compound & symmetry & functional & remark & ΔE_mix vs. Pm-3m Fe3Ga and Pm-3m Ni3Ga [meV per atom] \\
\hline
Fe5 Ga2 Ni1 & I4/mmm, No. 139 & DFT-LDA & doubtful: it includes the strain energy of another functional's geometry & 15.36 \\